Simulation summary

At the AM05 level, Cu2SiSeS2 (Cc, No. 9) shows an electron band mass of 0.17 m_e. At the HSE06 hybrid DFT level, the sodium indium chloride NaIn2Cl3 (Immm, No. 71) shows a density of 3.341 g/cc, a mean nearest-neighbour (NN) spacing of 2.946 Å, an a of 4.152 Å, a unit-cell edge length b of 6.123 Å, a c of 14.03 Å and a ⟨d⟩ from the Cl site to its 6 NNs of 3.118 Å. At the DFT (PBEsol) level, Ni5Co2SiGe3 (P3m1, No. 156) ([1-100], [11-20] shear strain component = +5.4%) shows a DOS within ~0.4 eV of EF of 0.664 states/eV per atom, an energy relative to the unstrained structure of 6.720 meV atom⁻¹ and a shear stress of 3.440 GPa. According to WC, Ni2Se3 (R-3) (-0.5% biaxial strain in the (0001) plane) has a DOS within ~0.2 eV of EF of 0.603 states/eV per atom.